DFT results

β-Si₃N₄(0001) covered with NH₂ (6.0 nm⁻²) and NH (6.0 nm⁻²), band of the antisymmetric N-H stretch of weakly hydrogen-bonded NH2 bonded to Si (the higher in wavenumber of 2 such; one mode per cell) at the reacting site after the step N-H* + HfI4 → N-HfI3* + HI, slab model with a cell area of 1.5 nm²; rev-vdW-DF2 (remark: not checked against measurements; the product may have lower forms); infrared intensity (per cell, field normal to the surface): 5.5 km/mol
α-cristobalite SiO₂(101) slab bearing 4.9 single silanols (≡Si-OH) per square nanometer of surface, band of the Si-O stretch of OH bonded to Si (mixed with the bend of OH bonded to Si; motion of the slab's own bonds; 6 modes per cell) at the reacting site before the step O-H* + HfCp2Me2 → O-Hf(C5H5)2Me* + CH4, slab model with a cell area of 1.6 nm²; DFT (PBEsol) (remark: not checked against measurements; rough, from few k-points); infrared intensity (per cell, summed over both in-plane directions): 740 km/mol
OH/H-terminated Si(100)-(2×1) (one of each per dimer, all OH on the same side of the dimer row), band of the bend of SiH bonded to three Si (2 modes per cell) at the reacting site after the step O-H* + HfCl4 → O-HfCl3* + HCl, slab model with a cell area of 1.2 nm²; r2SCAN+rVV10 (remark: not checked against measurements; the product may have lower forms); infrared intensity (per cell, field normal to the surface): 0.9 km/mol
HfO₂(-111) (monoclinic, hydroxylated, terminal OH 2.3/nm², bridging OH 2.3/nm²), band of the O-H stretch of hydrogen-bonded OH bonded to two Hf (the lower in wavenumber of 2 such; one mode per cell) at the reacting site after the step O-H* + Si2Cl6 → O-Si(SiCl3)Cl2* + HCl (SiCl3 = trichlorosilyl), slab model with a cell area of 1.3 nm²; r2SCAN+rVV10 (remark: not checked against measurements; the product may have lower forms); infrared intensity (per cell, field normal to the surface): 15 km/mol
amorphous InGaZnO₄ with 6.9 OH/nm², band of the twist of SiH2 bonded to two O (mixed with the bend of OH bonded to two Zn; one mode per cell) at the reacting site after the step O-H* + O-SiH2(NHtBu)* → (O)2SiH2* + tBuNH2 (earlier: SiH2(NHtBu)2 binds at O-H and loses NHtBu as tBuNH2), slab model with a cell area of 1.2 nm²; DFT (PBEsol) (remark: not checked against measurements; one small patch, and a learned potential made the glass; the product may have lower forms; rough, from few k-points); infrared intensity (per cell, summed over both in-plane directions): 22 km/mol
OH-terminated α-Al₂O₃(0001) with 15.3 bridging OH nm⁻², band of the bend of OH bonded to two Al (mixed with the rock of CH3 bonded to Si; the lower in wavenumber of 2 such; 2 modes per cell) at the reacting site before the step O-H* + O-SiMe2(NMe2)* → (O)2SiMe2* + HNMe2 (earlier: SiMe2(NMe2)2 binds at O-H and loses NMe2 as HNMe2), slab model with a cell area of 1.4 nm²; DFT (PBEsol) (remark: not checked against measurements; rough, from few k-points); infrared intensity (per cell, summed over both in-plane directions): 70 km/mol